{"compound": "phosphorus at the Σ17 (410)[001] symmetric tilt boundary in face-centered cubic copper", "system": "ground-state interstitial site, Γ = 1/0.79 atoms/nm²", "method": "DFT (r2SCAN)", "remark": "this method missed its lab check", "energy of the segregated solute minus that of the solute on a substitutional site in bulk Cu [eV]": -0.51}